optB88-vdW run on ordered Cs0.2Rb0.8Br (I4/mmm), (110) surface, film thickness 13.9 Å finished: EA = 1.90 eV
r2SCAN0 run on Al5InGa2P2As6 (Cm) finished: computed VBM–CBM gap = 2.72 eV